Computed values

compound  system  theory  remark  energetically favoured charge state with E_F at the top of the GaAs valence band [e]  stable defect charge state at E_F = E_C of GaAs [e]
O-decorated As vacancy near the Al2O3 interface on the As-terminated GaAs(001) surface  0.7 Å into the GaAs from interface 1, the upper As-terminated (001) face of GaAs against Al2O3  DFT-r2SCAN  one site in one model; shallow levels aren't counted  1  -1